| crystal | symmetry | case | theory | result |
|---|---|---|---|---|
| FeRuCaGe$_2$ | I$\bar{4}$m2 | - | DFT (LDA) | density of states within about 0.2 eV of the Fermi level 0.837 states/eV per atom; spin polarisation near the Fermi level -50.99 %; largest spin moment on one atom 1.421 μB |
| InGa3BP5 | R3m | -1.5% biaxial strain in the (11-20) plane | MACE-MPA-0 (machine-learned potential) | energy relative to the unstrained cell 4.248 meV/atom; mean in-plane stress, positive in tension -2.276 GPa |
| InRh$_6$Ir | P4/mmm | +1.5% axial strain in the [001] direction | DFT (r2SCAN) | theoretical band gap 0.00 eV |
| C$_2$H$_6$N$_{10}$S$_2$ | P$\bar{1}$ | external pressure of 6 GPa | rVV10 | lowest optical phonon at the zone centre (negative if imaginary) 129.6 cm⁻¹ |